MoO6W (P21/m, no. 11) by PBE (remark: doubtful: it includes the strain energy of another functional's geometry) → ΔH_f -2.01 eV/atom
AlInN3Sc (I4mm, no. 107) by PET-MAD-S 1.6+D3(BJ) (machine-learned potential) → ΔH_f -1.14 eV/atom
MgO2Zn (Cm, no. 8) by SevenNet-l3i5 (machine-learned potential) → ΔH_f -2.04 eV/atom
CdF8Sr3 (C2/m, no. 12) by PET-MAD-S 1.6 (machine-learned potential) → ΔH_f -3.82 eV/atom
BaO8Sc2Si2 (P-3, no. 147) by PBEsol → ΔH_f -3.19 eV/atom
zinc-blende ZnSe (F-43m) by PBE → ΔH_f -0.71 eV/atom [measured: formation enthalpy -163 kJ/mol (298 K)]
HgIPSr (Pmm2, no. 25) by PW91 → ΔH_f -0.88 eV/atom
Pt4Ge3Si3 (Pm) by PBEsol → ΔH_f -0.50 eV/atom
AgCo2Cu3 (Pm, no. 6) by RPBE → ΔH_f 0.22 eV/atom
As3K5Sr2 (I4/mmm, no. 139) by PBE+D3(BJ) (remark: doubtful: it includes the strain energy of another functional's geometry) → ΔH_f -0.60 eV/atom
ZnSiN2 (zinc silicon nitride) (R3m, no. 160) by PBE+D4 → ΔH_f -0.63 eV/atom
CdGeIn2O6 (P-6m2, no. 187) by r2SCAN+D3(BJ) → ΔH_f -1.52 eV/atom
AlCu2InO4 (C2/m, no. 12) by PBE → ΔH_f -1.55 eV/atom
MnZn3 (P-6m2) by PET-OMat-S (machine-learned potential) (remark: not the ground state) → ΔH_f 0.05 eV/atom
Cl6PbSn (Pmma, no. 51) by rVV10 → ΔH_f -0.95 eV/atom
TaMoSSe3 (P3m1) by PBE+D3(BJ) → ΔH_f -0.80 eV/atom
CdHgSSe (P3m1, no. 156) by PET-MAD-S 1.6+D3(BJ) (machine-learned potential) → ΔH_f -0.51 eV/atom
Hf2O6PbSr (Fm-3m, no. 225) by PBEsol → ΔH_f -2.95 eV/atom
As4Ge2MgSn (Cm, no. 8) by r2SCAN+rVV10 (remark: doubtful: it includes the strain energy of another functional's geometry) → ΔH_f 0.10 eV/atom
AgCrS2 (R-3m) by PBE (remark: doubtful: it includes the strain energy of another functional's geometry) → ΔH_f -0.55 eV/atom
GaO3Sc (Pnma, no. 62) by r2SCAN → ΔH_f -2.95 eV/atom
HfSi2Zr (Pmm2, no. 25) by PBE (remark: doubtful: it includes the strain energy of another functional's geometry) → ΔH_f -0.55 eV/atom
O6Sr2TiZr (I4/m, no. 87) by r2SCAN (remark: doubtful: it includes the strain energy of another functional's geometry) → ΔH_f -3.55 eV/atom
ZnSnO3 (zinc tin trioxide) (R32, no. 155) by PBE (remark: doubtful: it includes the strain energy of another functional's geometry) → ΔH_f -1.46 eV/atom